ScPtGe [Pnma] by r2SCAN => heat of formation -1.15 eV atom⁻¹
Cu2Ir13O30 [No. 6] by r2SCAN => K0 159 GPa
Ag2Ge2O7 [No. 15] by r2SCAN => calculated density 5.07 g/cm^3, formation energy ΔEcp relative to the most competing phases 178 meV per atom, cohesive energy (E_coh) 3.91 eV atom⁻¹
Mn5O6(TeO3)2 [P-1] by r²SCAN+U+rVV10 => K0 69 GPa
Hf3MnN5Sc [No. 156] by r2SCAN => calculated density 9.93 g/cm^3, formation energy ΔEcp relative to the most competing phases 27 meV per atom, cohesive energy (E_coh) 6.77 eV atom⁻¹, electronic DOS g(EF) 0.21 per eV per atom
Ca2MnN3 [C2/c] by r2SCAN => total magnetic moment per atom 0.00 μB per atom
Al2Ti5N3 [R-3m] by r2SCAN => V/N 12.3 Å³/atom
AsGaGeO6 [No. 149] by r²SCAN+rVV10, averaged at 300 K => mean hole effective mass mh* 2.30 m_e
Mg2Zn22S23 [Pm], (100) surface by r2SCAN => surface energy γ 0.55 J/m^2
LaCuTe2 [P21/c] by r2SCAN => ion-clamped dielectric constant (r²SCAN) 11.70
MnMo3Si8 [No. 12] by r2SCAN => highest magnetic moment on any atom 1.31 μB, Js 0.00 T, abs(P(EF)) 0.00 %, FM stabilisation energy against the most favourable competing order -29 meV per magnetic atom
Co3SbSe2Te3 [No. 4] by r2SCAN => V/N 20.2 Å³/atom
AlSiS3 [C2/m] by optB86b-vdW => area-normalized exfoliation energy 23.0 meV Å⁻²
AsSi3Ta2 [No. 51] by r2SCAN => K0 178 GPa
BiNTi2 [No. 63] by r2SCAN => calculated density 7.49 g/cm^3, cohesive energy (E_coh) 5.20 eV atom⁻¹, electronic DOS g(EF) 0.675 per eV per atom
disilicon carbide (Si2C) [No. 138], temperature: 300, carriers: holes, doping: 19 by AMSET in r²SCAN => AMSET-predicted Seebeck coefficient α at nh = 10¹⁹ cm⁻³ and T = 300 K 239 μV/K
NaTe6Tl9 [No. 87] by r2SCAN => calculated density 8.40 g/cm^3, formation energy ΔEcp relative to the most competing phases 16 meV per atom, cohesive energy (E_coh) 2.49 eV atom⁻¹, electronic DOS g(EF) 0.40 per eV per atom
BCe [No. 63], ISPIN = 1 by r2SCAN => calculated density 6.49 g/cm^3, cohesive energy (E_coh) 5.41 eV atom⁻¹, electronic DOS g(EF) 1.731 per eV per atom
AgAlS6Te2Zn6 [No. 31] by the study of doping limits (r²SCAN, against HSE06's band edges) => n-type pinning energy below the CBM 1.12 eV, Fermi-level limit for hole doping, measured upward from the top of the valence band 0.73 eV, lower of the n-type and p-type doping limits 0.73 eV
LiAlSiTe2Se2 [C2] by r²SCAN+rVV10 => V/N 27.8 Å³/atom
Mo2O4Zn [No. 12] by r²SCAN+U => calculated density 5.89 g/cm^3, formation energy ΔEcp relative to the most competing phases 195 meV per atom
Hf3Hg2Mn [No. 129] by r2SCAN => highest magnetic moment on any atom 3.65 μB, Js 0.00 T, abs(P(EF)) 0.00 %, FM stabilisation energy against the most favourable competing order -91 meV per magnetic atom
copper metavanadate (CuV2O6) [No. 15] by r²SCAN+U => V/N 13.1 Å³/atom
Al2Cd2Te5 [No. 5] by r²SCAN+rVV10 => calculated density 5.16 g/cm^3, formation energy ΔEcp relative to the most competing phases 13 meV per atom, cohesive energy (E_coh) 3.05 eV atom⁻¹